Computed values

At the r²SCAN level, Zn2SnO4 (P4122) with Mo replacing 12.5% of the Sn atoms, i.e. 1.5×10²¹ Mo atoms per cm³ (periodic array of neutral dopants, at the undoped r2SCAN lattice, no spin-orbit coupling) (remark: not checked against measurements) shows a calculated mean energy of the majority-spin impurity band in the gap (above the valence band edge) of 1.79 eV, a calculated bottom of the majority-spin impurity band in the gap (above the valence band edge) of 1.68 eV, a calculated top of the majority-spin impurity band in the gap (above the valence band edge) of 1.89 eV, a filling of the majority-spin impurity band in the gap of 100 %, a share on Mo of the majority-spin impurity band in the gap of 73 % and a share on Mo's neighbors of the majority-spin impurity band in the gap of 16 %. At the ωB97M-V/SMD//B3LYP-D4 level, the Si(OSiH3)3-OH + H2O Si-O bond-cleavage step in water with NH4⁺ help, on a cluster model of SiO2 (3 further explicit waters, etchant at 1 mol/L, associative path) (remark: this method missed its lab check) shows a Gibbs energy of the reactant complex relative to the separated reactants (25 °C) of 27.0 kJ/mol, a Gibbs energy of the first transition state relative to the separated reactants (Si-O forms and 2 H transfers, 25 °C) of 91.8 kJ/mol, a Gibbs energy of the intermediate relative to the separated reactants (adduct, 25 °C) of 87.7 kJ/mol and a Gibbs energy of the product complex relative to the separated reactants (25 °C) of 26.2 kJ/mol.